DFT results

Task: estimate the DFT-HSE06 result for the V_{Zn}–Li_{Zn} pair in B4 ZnO (charge -1, spin 1, about C1 symmetry, nucleus: Zn with 4 O at 1.94 to 2.00 Å, 5.33 Å from the atom with the most spin) (remark: the isotropic part lacks core polarization).
Answer: ⁶⁷Zn A-tensor principal value closest to zero -7.92 MHz, middle ⁶⁷Zn A-tensor principal value (ordered by magnitude) -8.58 MHz and largest-magnitude principal value of the ⁶⁷Zn hyperfine tensor -10.7 MHz

Q: What does DFT-HSE06 give for the H_{i}–Zn_{Al} pair in wurtzite AlN (charge -1, spin 1/2, about Cs symmetry, nucleus: Zn with 4 N at 2.01 to 2.04 Å, part of the defect, 2.37 Å from the atom with the most spin) (remark: this charge is never the stable one; the isotropic part lacks core polarization)?
A: The ⁶⁷Zn A-tensor principal value closest to zero is 2.49 MHz, the middle ⁶⁷Zn A-tensor principal value (ordered by magnitude) is 2.53 MHz and the largest-magnitude principal value of the ⁶⁷Zn hyperfine tensor is 3.37 MHz.

Q: What does DFT-HSE06 give for the Zn_{Al}–Ga_{Al} pair in alpha-Al2O3 (space group R-3c, #167) (charge +1, spin 1, about C1 symmetry, nucleus: Zn with 6 O at 1.92 to 2.23 Å, part of the defect, 2.23 Å from the atom with the most spin) (remark: HSE06, which gave the structure, may spread the hole too far; the isotropic part lacks core polarization)?
A: The ⁶⁷Zn A-tensor principal value closest to zero is -51.8 MHz, the middle ⁶⁷Zn A-tensor principal value (ordered by magnitude) is -52.9 MHz and the largest-magnitude principal value of the ⁶⁷Zn hyperfine tensor is -67.8 MHz.